DFT results

rhombohedral SnCd₄Te₅ (R3m)
functional: AM05
volume: 36.8 Å³ per atom

monoclinic ordered CuAlTe₁.₅S₀.₅ (C2)
functional: HSE06
volume: 25.1 Å³ per atom

cubic RhZrP (F4̄3m)
functional: PET-OMat-S+D3(BJ) (machine-learned potential)
volume: 17.3 Å³ per atom

SrTiN2 (R-3m)
functional: PET-MAD-S 1.6 (machine-learned potential)
volume: 12.8 Å³ per atom

tetragonal PdCu₂Cr (P4/mmm)
functional: vdW-DF-cx
volume: 13.0 Å³ per atom

trigonal Cs₆OPo₂ (P3̄m1)
functional: r2SCAN
volume: 44.9 Å³ per atom

rhombohedral SrRb₂Se₂O₈ (R3̄m)
functional: PBEsol
volume: 16.1 Å³ per atom

cubic OsBa₂H₆ (Fm3̄m)
functional: r2SCAN
volume: 14.5 Å³ per atom

cubic OsYNaH₆ (F4̄3m), external pressure of 8 GPa
functional: PBEsol
volume: 8.6 Å³ per atom

hexagonal Al₃Cu₂Sr (P6/mmm)
functional: PET-OMAD-S (machine-learned potential)
volume: 17.6 Å³ per atom

rhombohedral Hg₃BeTeS₃ (R3m)
functional: r2SCAN
volume: 24.8 Å³ per atom

rhombohedral TiSi₃C₄ (R3m)
functional: PBEsol
volume: 10.9 Å³ per atom

tetragonal MgSrSb (I4/mmm), external pressure of 4 GPa
functional: HSE06
volume: 27.2 Å³ per atom

monoclinic HfCu₂Se₃ (P2₁/m)
functional: PET-OMat-S (machine-learned potential)
volume: 21.6 Å³ per atom

orthorhombic CuCoW (Imm2)
functional: HISS
volume: 12.1 Å³ per atom

trigonal ordered Mg₀.₁₂₅Zn₀.₈₇₅O (P3m1), +1.5% (0001) biaxial strain
functional: MACE-MPA-0 (machine-learned potential)
volume: 12.6 Å³ per atom

Li2Mg2SbAs (P4mm)
functional: PET-OMat-S (machine-learned potential)
volume: 22.5 Å³ per atom

TiAs (P-6m2), -3% biaxial strain in the (0001) plane
functional: TPSS
volume: 16.8 Å³ per atom

rhombohedral In₂BiRbI₆ (R3)
functional: MACE-MPA-0 (machine-learned potential)
volume: 51.2 Å³ per atom

tetragonal AlLaLi₂O₄ (I4̄2m), +2.4% (110) biaxial strain
functional: r2SCAN
volume: 11.5 Å³ per atom

monoclinic ordered SrMgSi₀.₂₅Ge₀.₇₅ (Pm)
functional: PBEsol
volume: 25.0 Å³ per atom

cubic ZrCa₆Se₈ (Fm3̄m), -2.25% (001) biaxial strain
functional: r2SCAN
volume: 26.3 Å³ per atom

trigonal ordered Si₀.₅Ge₀.₂₅Sn₀.₂₅ (P3m1), -2% (101̄0) biaxial strain
functional: PET-OMat-S (machine-learned potential)
volume: 24.1 Å³ per atom

orthorhombic MgScTiCSn (Pmmm)
functional: HSE06
volume: 16.7 Å³ per atom